PBE0-D3(BJ) run on gas-phase reaction Si(NMe2)3(O2CH) → Si(NMe2)3 + O2CH finished: min. d(Si-O) to the dissociating ligand, reactant structure = 1.712 angstrom, max. Si-O bond length, leaving ligand in reactant = 3.089 angstrom, total bond order to the leaving ligand (Wiberg-Mayer analysis) = 0.61, relaxed force constant of the bond that breaks = 295 N/m, net Bader charge on the leaving group in the reactant = -0.86 e, ΔE_elec for dissociation into unrelaxed fragments = 538 kJ/mol
PBE0-D3(BJ) run on the gas-phase reaction SiH3(OAc) → SiH3 + OAc finished: min. d(Si-O) to the dissociating ligand, reactant structure = 1.694 angstrom, max. Si-O bond length, leaving ligand in reactant = 2.761 angstrom, total bond order to the leaving ligand (Wiberg-Mayer analysis) = 0.74, relaxed force constant of the bond that breaks = 350 N/m, net Bader charge on the leaving group in the reactant = -0.84 e, ΔE_elec for dissociation into unrelaxed fragments = 479 kJ/mol